DFT results

Formula & System & Method & Remark & +1/0 trap level above the valence band edge of 4H-SiC [eV] & 0/-2 trap level above the valence band edge of 4H-SiC [eV] \\
\hline
Al on Si's site with added H near the interface of nitrided SiO2 on the polar faces of 4H-SiC & 5.8 Å into the 4H-SiC from interface 1, the Si face, (0001), of 4H-SiC against nitrided SiO2 & HISS & one site in one model; the same calculation in HSE06 missed its lab check & 0.29 & 3.08 \\